Cs2ZrF4I2 [P4/mmm] | PET-MAD-S 1.6 (machine-learned potential) | ΔHf: -2.58 eV atom⁻¹
TaMoS4 [P-6m2] | r2SCAN+rVV10 | ΔHf: -1.16 eV atom⁻¹
KSb2 [Fd-3m] | DFT-r2SCAN (remark: doubtful) | ΔHf: -0.29 eV atom⁻¹
TlGaSeTe [P4mm] | DFT (LDA) | ΔHf: -0.11 eV atom⁻¹
ReTcO6 [P4/mmm] | LAK (remark: doubtful: it includes the strain energy of another functional's geometry) | ΔHf: -1.68 eV atom⁻¹
alpha-quartz GeO2 [P3221] | MACE-MPA-0+D3(BJ) (machine-learned potential) | ΔHf: -1.83 eV atom⁻¹ [expt.: formation enthalpy = -558.35 kJ/mol (hexagonal, 298 K)]
WMo2ReS8 [Pmm2] | rev-vdW-DF2 | ΔHf: -0.87 eV atom⁻¹
SnHgZnTe3 [Cm] | DFT-PBEsol | ΔHf: -0.15 eV atom⁻¹
HfTaN2 [R3m] | PET-MAD-S 1.6 (machine-learned potential) | ΔHf: -1.26 eV atom⁻¹
MgBeSe2 [P63mc] | PET-MAD-S 1.6 (machine-learned potential) | ΔHf: -1.11 eV atom⁻¹
tetragonal SiS2 [I-42d] | DFT-PBEsol | ΔHf: -0.66 eV atom⁻¹ [expt.: SiS2 (Ibam): formation enthalpy = -250.6 kJ/mol (298 K)]
LuNbO4 [P-4m2] | DFT-PBEsol | ΔHf: -3.02 eV atom⁻¹
InPbTe [R-3m] | DFT (LDA) | ΔHf: -0.10 eV atom⁻¹
Pb4SSe3 [Pmm2] | DFT (LDA) (remark: doubtful) | ΔHf: -0.53 eV atom⁻¹
MgGeZnO3 [P3m1] | DFT-PBEsol | ΔHf: -1.54 eV atom⁻¹
Ga2NP [Cm] | DFT-PBEsol | ΔHf: -0.28 eV atom⁻¹
SnGe2Se3 [P3m1] | SevenNet-l3i5 (machine-learned potential) | ΔHf: -0.29 eV atom⁻¹
Sr2BiNbO6 [Amm2] | DFT-PBEsol | ΔHf: -2.42 eV atom⁻¹
PbSrHf2O6 [Pmm2] | MACE-MPA-0+D3(BJ) (machine-learned potential) | ΔHf: -3.20 eV atom⁻¹
MgSn3O4 [P4mm] | DFT-PBE (remark: doubtful: it includes the strain energy of another functional's geometry) | ΔHf: -1.39 eV atom⁻¹
TiSiO4 [I41md] | SevenNet-0+D3(BJ) (machine-learned potential) | ΔHf: -2.86 eV atom⁻¹
CdSe, freestanding sheet | DFT-PBEsol | ΔHf: -0.36 eV atom⁻¹
BeZnS2 [P3m1] | AM05 | ΔHf: -0.83 eV atom⁻¹
TiGeSi2O8 [Immm] | MACE-MPA-0 (machine-learned potential) | ΔHf: -2.59 eV atom⁻¹